Calculated properties

formula & space group & method & result \\
\hline
LaAgAu$_4$ & No. 216 & r2SCAN & heat of formation -0.5 eV per atom \\
Zn4GaAl & F-43m & r2SCAN & CIELAB lightness L* 97; a* value 0.00; colour coordinate b* 1; colour coordinate C* (CIELAB) 1 \\
LaAg$_4$Al$_8$ & No. 139 & r2SCAN & wavelength of the reflectance dip 520 nm; minimum reflectance of the dip 65 % \\
NaAcSe$_2$ & No. 166 & r²SCAN+rVV10 & Na-site V$_{zz}$ 0.127 ×10²¹ V/m²; η$_Q$(Na) 0.00; size of the Na NMR quadrupolar coupling C$_Q$ 0.320 MHz; frequency of the uppermost Na NQR line 0.160 MHz; Ac-site V$_{zz}$ 7.69 ×10²¹ V/m²; η$_Q$(Ac) 0.00 \\
FeRuRhGa & No. 216 & r2SCAN & average Bader charge of Fe 0.69 e; average Bader charge of Ru -0.52 e; average Bader charge of Rh -0.68 e; average Bader charge of Ga 0.51 e \\
CaPd$_4$CuGa$_2$ & No. 166 & r2SCAN & R(450 nm) 49 %; R(550 nm) 55 %; R(633 nm) 59 %; R(650 nm) 59 % \\
Zr$_2$BBi & No. 194 & r2SCAN & heat of formation -0.6 eV per atom \\
C$_{14}$H$_{23}$NOSi & No. 2 & r²SCAN+SOC & spin-orbit-induced spin splitting in the valence band 0.00 meV; spin-splitting parameter α of the valence band 0.00 eV Å; CB spin splitting 0.00 meV; spin-splitting parameter α of the conduction band 0.00 eV Å \\
Nb$_4$GeC$_2$P & No. 187 & r2SCAN & 2p-projected electron count per C site in the occupied bands 3.2; occupied C 2p band center relative to the Fermi level -4.67 eV; 3p-projected electron count per P site in the occupied bands 3.6; occupied P 3p band center relative to the Fermi level -4.24 eV \\
Ca$_3$Mo$_2$O$_7$ & No. 9 & r²SCAN+U & first-order pressure coefficient of the electronic gap -5.4 meV/GPa; calculated band gap volume deformation potential 0.83 eV; calculated derivative of the smallest direct gap with respect to ln V 0.73 eV; logarithmic volume derivative of the magnetic moment 0.35; bulk modulus 155 GPa \\
FeRuP & No. 129 & r2SCAN & optical absorption per unit volume of a small spherical particle in water between 400 and 700 nm 12 μm²/μm³; optical absorption per unit volume of a small spherical particle in water between 700 and 1350 nm 3.2 μm²/μm³ \\
ZrCuSiAs & No. 129 & r2SCAN & N_4d(E$_F$) of Zr in states/(eV·Zr atom) 0.27; N_3d(E$_F$) of Cu in states/(eV·Cu atom) 0.039; N_3p(E$_F$) of Si in states/(eV·Si atom) 0.13; N_4s(E$_F$) of As in states/(eV·As atom) 0.003; N_4p(E$_F$) of As in states/(eV·As atom) 0.098 \\